DFT results

According to HSE, a vacancy on the oxygen sublattice next to calcium replacing hafnium in monoclinic HfO$_2$ in P2$_1$/c (charge -1, spin 1/2, on the O site with 3 Hf at a mean 2.08 Å, about C1 symmetry, nucleus: Hf with 6 O at 2.04 to 2.23 Å, 3.44 Å from the atom with the most spin) (remark: hardly checked against measurements for such a metal; the orbital term is left out, and may be large; the isotropic part lacks core polarization) has an isotropic hyperfine coupling constant of ¹⁷⁷Hf of 105 MHz and a ¹⁷⁷Hf dipolar HFC A$_{dip}$ (A∥ = A$_{iso}$ + 2A_dip) of 10.9 MHz.